Mo5HfCN5 (P3m1) by PW91 -> electronic DOS in a window of about ±0.4 eV centered on the Fermi energy 0.418 states/eV per atom
ordered Si0.25Ge1.75Mo (Pm), +3% biaxial strain in the (001) plane by DFT-r2SCAN -> electronic DOS in a window of about ±0.4 eV centered on the Fermi energy 0.143 states/eV per atom, energy difference ΔE with respect to the unstrained lattice 28.47 meV atom⁻¹, mean in-plane stress (negative in compression) 9.482 GPa
Al5Co2 (P63/mmc), +0.8% biaxial strain in the (0001) plane by DFT-PBE -> electronic DOS in a window of about ±0.4 eV centered on the Fermi energy 0.281 states/eV per atom
SbNb2BiO10 (Pm) by DFT-PBE (remark: doubtful) -> electronic DOS in a window of about ±0.4 eV centered on the Fermi energy 0.254 states/eV per atom
ReMo3S8 (P-6m2) by PBE+D3(BJ) -> electronic DOS in a window of about ±0.4 eV centered on the Fermi energy 0.253 states/eV per atom
Ni2BaPAs (P4mm), spins ferromagnetic by WC (remark: doubtful) -> electronic DOS in a window of about ±0.4 eV centered on the Fermi energy 0.676 states/eV per atom, spin polarization near the Fermi level -21.46 %
In6P2As3Sb (P3m1), +3% biaxial strain in the (0001) plane by rev-vdW-DF2 -> electronic DOS in a window of about ±0.4 eV centered on the Fermi energy 0.485 states/eV per atom
klockmannite CuSe, -0.75% biaxial strain in the (0001) plane by DFT-PBE -> electronic DOS in a window of about ±0.4 eV centered on the Fermi energy 0.345 states/eV per atom, energy difference ΔE with respect to the unstrained lattice 1.432 meV atom⁻¹, mean in-plane stress (negative in compression) -1.393 GPa